DFT results

crystal; space group; case; theory; result
alpha-quartz SiO2; -; complex formed by the H interstitial and a native O interstitial, charge +1, C1 symmetry, atom: the defect's O, with 1 H and 1 O as neighbours; r²SCAN; "single-atom (Einstein) wavenumber (stiffest axis, with all other atoms held) 885 cm-1; single-atom (Einstein) wavenumber (middle axis, with all other atoms held) 686 cm-1; single-atom (Einstein) wavenumber (softest axis, with all other atoms held) 257 cm-1"
monoclinic HfO2; P21/c; Si on Hf's site next to a vacancy of O, charge 0, at a 3-fold site of O, C1 symmetry, atom: the defect's Si, with 3 O as neighbours; RPBE at r2SCAN's lattice; single-atom (Einstein) wavenumber (stiffest axis, with all other atoms held) 450 cm-1